DFT results

formula  symmetry  functional  remark  result  experiment
Ge₄Si₃Sn  P3m1, #156  PBEsol  -  V/N 23.0 Å3/atom  -
strontium arsenide Sr₃As₂  P3̄m1, #164  N12  -  formation enthalpy -0.85 eV/atom  Sr3As2 (phase not stated): formation enthalpy -147.3 kcal/mol (298 K)
CaGeF4  Amm2  PBEsol  doubtful  hole conductivity effective mass (directional harmonic mean) 3.135 m_0  -
Se₃SnTe₃Zr₂  P3m1, #156  LDA  -  formation enthalpy -0.85 eV/atom  -
C₂FeMnY₄Zn₂  I4/mmm, #139  HSE06  doubtful  max. Γ phonon freq. (computed cell) 656.0 cm^-1  -
HfZr₃Zn₂ intermetallic  P4mm, #99  PBEsol  -  near-Fermi-level density of states (DOS, window half-width ≈ 0.2 eV) 1.018 states/eV per atom; G_VRH 36.71 GPa; isotropic Young's modulus in the Voigt–Reuss–Hill (VRH) scheme 98.99 GPa; C11 147.9 GPa; C12 76.04 GPa; C13 102.3 GPa  -
SnGe4S2Te3  Cm  r2SCAN-L  doubtful: it relaxed to a cell whose proportions differ from the given one's by over 8%  hole conductivity effective mass (directional harmonic mean) 0.363 m_0  -
Hg₄SSe₃  Amm2, #38  r2SCAN+D3(BJ)-ATM  -  calculated electronic band gap 0.00 eV  -
magnesium mercury zinc telluride MgHgZn₂Te₄  P4̄m2, #115  M11-L  -  hole conductivity effective mass (directional harmonic mean) 0.404 m_0  -
AuCu₂Zn intermetallic  P4/mmm, #123  PBEsol  -  V/N 13.3 Å3/atom  -
calcium aluminum carbide CaAl₂C₂  P3̄m1, #164  LDA  -  electron band mass 0.38 m_0  -
AsAuCuO₄  I4̄, #82  HSE06  -  V/N 13.5 Å3/atom  -